The (11-20) surface of GaAl4P5 (R3m) (7.7 Å film) was studied in HSE03, where its calculated minimum direct energy gap equals 2.097 eV.
An ultrathin sheet of ordered MoS1.5Te0.5 (P21/m, monoclinic) (2L) was studied in r2SCAN+rVV10, where its conduction band minimum below the vacuum level equals 4.9 eV.
Ge7C (P-3m1) was studied in PET-OMat-S (machine-learned potential), where its VRH shear modulus G equals 43.07 GPa, its Young's modulus (Voigt–Reuss–Hill average) equals 106.1 GPa, its c11 equals 120.8 GPa, its c12 equals 45.12 GPa, its c13 equals 25.07 GPa and its c33 equals 163.0 GPa.
Within RPBE+D3, the (11-20) surface plane of InGaNSb (P3m1, trigonal) (5.8 Å thick film) (remark: doubtful: it includes the strain energy of another functional's geometry) is found to have a γ_surf of 0.4 J/m².
Within DFT (PBEsol), WMo2 (Fmmm, orthorhombic) is found to have a density of electronic states g(E) within roughly 0.2 eV on either side of the Fermi level of 0.582 states/eV per atom and a mean Fermi velocity ⟨vF⟩ of 7.371 10⁵ m/s.
Ti3VO8 (C2/m, monoclinic) was studied in DFT (PBEsol), where its lattice parameter a equals 9.152 Å, its b equals 5.823 Å, its length of lattice vector c equals 4.576 Å, its density equals 4.393 g/cm^3, its average distance from each atom to its closest neighbor equals 1.921 Å and its cell angle beta (conventional cell) equals 90.28 °.
Within r2SCAN+D3(BJ), an ultrathin sheet of SnGeS2Se2 (P2/m, monoclinic) (2L) is found to have an ionisation energy of 6.0 eV.
Ti2WSi3Ge3 (C2, monoclinic) was studied in PET-OMAD-S (machine-learned potential), where its transverse acoustic velocity vT in polycrystalline form equals 3.810 km s⁻¹ and its elastic Debye temperature θD equals 515.6 K.